DFT results

Calculations on Os on Si's site in zinc-blende SiGe in F-43m (an ordered alloy, charge 0) with r2SCAN meta-GGA (remark: such values missed their lab check; metastable, as the same atoms form a lower defect; one k-point can split like atoms by about 0.3 eV) yield an initial-state contribution to the Ge 2p XPS binding-energy shift from the pristine crystal, averaged over 4 atoms 2.4 Å from the defect centre of -0.30 eV.